Calculated properties

Crystal & Space group & Method & Average distance from Ga to its 6 nearest neighbors [angstrom] & Average distance from In to its 6 nearest neighbors [angstrom] \\
\hline
Cu3In2GaO6 & C2/m & PBEsol & 2.010 & 2.180 \\